Computed values

| Compound | System | Functional | Remark | Result |
|---|---|---|---|---|
| CoSi2(111) (bare, Si-Co-Si termination) | surface Si atom (bonded to 3 Co and 2 Si, and to Si of the adsorbate; level with the adsorbate-free surface's top heavy atom) beside reacted SiBr4 (split into Br2Si (on Co and Si) and 2 × Br (on Co and Si)), 0.91 nm⁻² coverage | PBEsol ΔSCF on r2SCAN+rVV10 geometries | its lab check passed, but had no case like this; other products may be lower | BE(Si 2p3/2) relative to the Fermi edge with single-line experimental calibration 99.08 eV; ΔBE(Si 2p3/2) vs. the substrate peak -0.50 eV |
| amorphous In-Ga-Zn oxide (In:Ga:Zn = 1:3:6) | O atom (bonded to 2 Ga and 2 Zn; 3.86 Å from the defect) at an O vacancy holding two H (charge 0; as two H on metals; the missing O was bonded to 3 In and 1 Zn; nearest metals Zn at 2.3 Å, In at 2.3 Å, In at 2.4 Å, In at 2.5 Å and In at 3.0 Å) | r²SCAN | such values missed their lab check; a learned potential made the glass | electric quadrupole coupling constant C_Q of the O-17 nucleus -1.71 MHz; asymmetry parameter η of the electric field gradient tensor 0.25 |